DFT results

a collision-limit estimate on PBE0-D3(BJ) with Lindemann falloff run on gas-phase reaction Ru(hfac)2(CO)2 → Ru(hfac)2(CO) + CO, hfac: hexafluoroacetylacetonate (remark: not checked against measurements) finished: log10(k_max / s⁻¹) at 300 °C in 100 Pa N2, with k_max an upper bound on the rate constant = 1.7
a collision-limit estimate on ωB97M(2)//PBE0-D3(BJ) with Lindemann falloff run on gas-phase reaction Al(CH3CH2CH2CH2)(CH3)2 → Al(C2H4)(CH3)2 + C2H5 (remark: not checked against measurements) finished: log10(k_max / s⁻¹) at 300 °C in 100 Pa N2, with k_max an upper bound on the rate constant = -9.1
a collision-limit estimate on PBE0-D3(BJ) with Lindemann falloff run on gas-phase reaction MoO2I → MoOI + O (remark: not checked against measurements) finished: log10(k_max / s⁻¹) at 300 °C in 100 Pa N2, with k_max an upper bound on the rate constant = -39.2
a collision-limit estimate on PBE0-D3(BJ) with Lindemann falloff run on the gas-phase reaction WCl4 → WCl3 + Cl (remark: not checked against measurements) finished: log10(k_max / s⁻¹) at 300 °C in 100 Pa N2, with k_max an upper bound on the rate constant = -17.1
a collision-limit estimate on r2SCAN-D4//PBE0-D3(BJ) with Lindemann falloff run on the gas-phase reaction CH2ICHO → CH2CHO + I (remark: not checked against measurements) finished: log10(k_max / s⁻¹) at 300 °C in 100 Pa N2, with k_max an upper bound on the rate constant = -2.3
a collision-limit estimate on CCSD(T)//PBE0-D3(BJ) with Lindemann falloff run on gas-phase reaction Ru(CH2CHCH2)2(cod) → Ru(CH2CHCH2)(cod) + CH2CHCH2, cod: 1,5-cyclooctadiene (remark: not checked against measurements; the program warned about an electronic state) finished: log10(k_max / s⁻¹) at 300 °C in 100 Pa N2, with k_max an upper bound on the rate constant = -3.4
a collision-limit estimate on r2SCAN-D4//PBE0-D3(BJ) with Lindemann falloff run on gas-phase reaction SiI2 → SiI + I (remark: not checked against measurements) finished: log10(k_max / s⁻¹) at 300 °C in 100 Pa N2, with k_max an upper bound on the rate constant = -14.7
a collision-limit estimate on ωB97M(2)//PBE0-D3(BJ) with Lindemann falloff run on gas-phase reaction Ir(hfac)(CO)2 → Ir(CO)2 + hfac, hfac: hexafluoroacetylacetonate (remark: not checked against measurements; spin-orbit coupling is treated only roughly) finished: log10(k_max / s⁻¹) at 300 °C in 100 Pa N2, with k_max an upper bound on the rate constant = -22.2
a collision-limit estimate on PBE0-D3(BJ) with Lindemann falloff run on gas-phase reaction AlHF2 → AlF2 + H (remark: not checked against measurements) finished: log10(k_max / s⁻¹) at 300 °C in 100 Pa N2, with k_max an upper bound on the rate constant = -18.3
a collision-limit estimate on ωB97M-V//PBE0-D3(BJ) with Lindemann falloff run on gas-phase reaction CH3CH2OH → CH2OH + CH3 (remark: not checked against measurements) finished: log10(k_max / s⁻¹) at 300 °C in 100 Pa N2, with k_max an upper bound on the rate constant = -14.8
a collision-limit estimate on PBE0-D3(BJ) with Lindemann falloff run on the gas-phase reaction Al(CH3)ClF → Al(CH3)Cl + F (remark: not checked against measurements) finished: log10(k_max / s⁻¹) at 300 °C in 100 Pa N2, with k_max an upper bound on the rate constant = -40.4
a collision-limit estimate on r2SCAN-D4//PBE0-D3(BJ) with Lindemann falloff run on gas-phase reaction CH3CCC(CH3)O → CH3CCCO + CH3 (remark: not checked against measurements) finished: log10(k_max / s⁻¹) at 300 °C in 100 Pa N2, with k_max an upper bound on the rate constant = -9.1